First-principles data

compound & case & functional & remark & indium-115 quadrupolar coupling C_Q [MHz] \\
\hline
amorphous InGaZnO4 of low density (5.53 g/cm³) & In atom (bonded to 5 O; to 6 O without the defect; 3.65 Å from the defect) at an O vacancy (charge 0; the missing O was bonded to 2 In and 2 Zn; nearest metals In at 1.6 Å, In at 1.9 Å, Zn at 2.4 Å, Zn at 3.1 Å and Ga at 3.6 Å) & LAK on r2SCAN geometries & such values missed their lab check, which had only other elements; a learned potential made the glass & -312 \\